DFT results

At the r2SCAN+rVV10 level, a TiO₂/SiO₂ superlattice (anatase structure, (001) orientation) (1/1 periodicity in cation planes, stress-free I-4m2 structure, ideal anatase frame with a ≤ b) (remark: this method missed its lab check) shows a soft-mode share of the ionic permittivity along a of 0.55 and a soft-mode share of the ionic permittivity along b of 0.55.